{"formula": "rhombohedral GeBi2SeTe3", "sg": "#160", "case": "(11-20) biaxial strain, ε = +3.6%", "xc": "r2SCAN+rVV10", "V/N [Å^3/atom]": 33}
{"formula": "monoclinic HfSn2Se6", "sg": "#12", "xc": "rVV10", "N(E) within ~0.2 eV of EF [states/eV per atom]": 0.192, "arithmetic mean of the Voigt and Reuss shear moduli [GPa]": 16.46, "VRH Young's modulus [GPa]": 42.59, "Poisson's ratio (Hill)": 0.294}